[N12] hexagonal LaAuAs (P63/mmc): DOS within ~0.2 eV of EF = 0.982 states/eV per atom
[hybrid DFT (HSE06)] Mg3RhAg2, (101) film, about 9 Å thick (on the ordered crystal's own axes), with Cd for the outermost Ag (remark: doubtful): DOS within ~0.2 eV of EF = 0.290 states/eV per atom
[DFT (PBEsol)] NbIr, slab cut parallel to the (001) plane, ~10 Å thick, outermost Nb replaced by V: DOS within ~0.2 eV of EF = 1.063 states/eV per atom
[DFT (PBEsol)] orthorhombic HfMoGe(0 0 1) (Pnma), 16.5 Å slab: DOS within ~0.2 eV of EF = 0.505 states/eV per atom
[MS1] trigonal In2AlAs3 (P-3m1): DOS within ~0.2 eV of EF = 0.468 states/eV per atom
[hybrid DFT (HSE06)] trigonal LaYCu2Si2(11-20) (P-3m1), 8.3 Å slab (remark: doubtful: the cells may differ in a second way, such as a distortion that only some of them made, so their differences needn't come from the stated change): DOS within ~0.2 eV of EF = 0.221 states/eV per atom
[mBEEF] RuIr2Co2 (P-3m1), (10-10) surface, 9.2 Å film: DOS within ~0.2 eV of EF = 1.015 states/eV per atom, spin polarization around the Fermi energy = -15.04 %, largest on-site spin moment = 2.055 μ_B
[DFT-LDA] tetragonal Mg5La4Y(1 1 0) (P4/mmm), 11.0 Å slab (remark: doubtful): DOS within ~0.2 eV of EF = 1.243 states/eV per atom